Computed values

When the CCHCHCHCHC adsorbate on the Al/Ru-terminated RuAl(110) facet is calculated with rev-vdW-DF2, the net Bader charge on the adsorbate is -1.72 e, the work function change on adsorption (one adsorbate per 1.01 nm²) is -0.62 eV and the highest harmonic wavenumber of the adsorbate is 3032 cm-1.

When the MoO₃ cluster model MoO₂(OH)-OMoO₂OH in the intermediate state of its Mo–O bond-breaking reaction with H₃PO₄ in water (3 further explicit waters, etchant at 1 mol/L, a path on which the metal first binds the new group; at this point: with the bond whole and a new group other than water on the metal) is calculated with ωB97M-V/SMD//B3LYP-D4, the Mo-O Wiberg bond order (bond to the leaving group) is 0.80.

When the hafnium-nitrogen pair (Hf_Al–Nᵢ) in wurtzite AlN [P6₃mc] (charge +1, spin 1/2, about C1 symmetry, nucleus: Al with 4 N at 1.86 to 1.93 Å, 2.35 Å from the atom with the most spin) is calculated with HSE06 (remark: the isotropic part lacks core polarization), the principal ²⁷Al hyperfine value (smallest in size) is 16.9 MHz, the principal ²⁷Al hyperfine value (middle in size) is 17.4 MHz and the principal ²⁷Al hyperfine value (largest in size) is 30.7 MHz.

We ran PBEsol on a free-standing [100] nanowire (d = 1 nm) of Ni [Fm3̄m] (26 atoms/cell) (remark: not checked against measurements) and found that its excess energy over the bulk crystal (0 K) is 0.745 eV/atom and its excess energy per nominal surface area (0 K) is 2.87 J/m².

We ran r2SCAN on Cd migration by the interstitial mechanism in MoP [P-6m2] and found that its Bader charge of Cd (in the lowest state) is -0.06 e, its magnetic moment of Cd (in the lowest state) is 0 μB, its relaxation volume (in the lowest state) is 25.4 Å³, its shortest Cd-P distance (in the lowest state) is 2.47 Å and its shortest Cd-Mo distance (in the lowest state) is 2.58 Å.

When Sc on Hf's site in monoclinic HfO2 [P21/c] (charge +1, spin 1, about C1 symmetry) is calculated with PBEsol on HSE06 geometries (remark: a lower, rearranged state exists), the net spin on all the Hf atoms is -0.05 electrons, the net spin on all the O atoms is 2.07 electrons and the net spin on all the Sc atoms is -0.01 electrons.

We ran rev-vdW-DF2 on N2O adsorbed on Ir(111) precovered with 1.9 hfac per nm² (1.61 nm² cell, hfac: hexafluoroacetylacetonate) (remark: this method missed its lab check on clean surfaces) and found that its adsorption energy (negative if bound) is -0.44 eV.

When NH2 adsorbed on Rh(111) precovered with 11.9 O per nm² (1.01 nm² cell) is calculated with r2SCAN+rVV10//rev-vdW-DF2 (remark: the same calculation in rev-vdW-DF2 missed its lab check on clean surfaces; the slab's lower magnetic state isn't used), the formation energy (against NH3(g) and H2(g)) is 0.05 eV and the change in adsorption energy from the clean surface (positive if weaker) is 0.62 eV.